When 3R-Lu₂CCl₂ (at 1 GPa) is calculated with r2SCAN+D3(BJ), the CBM effective mass is 0.49 m_e. We ran EV93 on ordered GaSe₀.₇₅S₀.₂₅ [P6₃mc] (+1.2% uniaxial strain along [1-100]) and found that its CBM effective mass is 0.20 m_e. We ran GLLB-SC on Al₂TeS₄ [C2/m] (+1.5% shear strain between [010] and [100]) and found that its CBM effective mass is 0.49 m_e. We ran r2SCAN meta-GGA on Be2Zn3S3Te2 [R3m] (+3.6% shear strain between [0001] and [1-100]) and found that its CBM effective mass is 0.24 m_e. We ran rev-vdW-DF2 on SnGeS2Se2 [Cm] (remark: doubtful) and found that its CBM effective mass is 0.32 m_e. When CdSn₂O₂Br₂ [C2/m] is calculated with r2SCAN+rVV10, the CBM effective mass is 0.45 m_e. When 2H-CuAlO2 [P63/mmc] (+1.5% biaxial strain in the (10-10) plane) is calculated with HSE06 hybrid DFT, the CBM effective mass is 0.64 m_e. When zinc-blende cadmium sulphide (+1.5% shear strain between [110] and [001]) is calculated with r2SCAN meta-GGA, the CBM effective mass is 0.15 m_e. Experiment gives unstrained CdS (wurtzite, P63mc) an electron mass of 0.208 m_e. When TiSn₃O₈ [Immm] (-1% biaxial strain in the (001) plane) is calculated with HSE06 hybrid DFT, the CBM effective mass is 1.11 m_e. When Sr₂Ge₃O₈ [C2/m] is calculated with DFT (PBEsol), the CBM effective mass is 0.36 m_e. When Na2H16SO12 [P-1] is calculated with HSE06+D3, the CBM effective mass is 0.52 m_e. When rock-salt NaF [Fm-3m] (-1.6% biaxial strain in the (001) plane) is calculated with PBEsol+D3(BJ), the CBM effective mass is 0.56 m_e.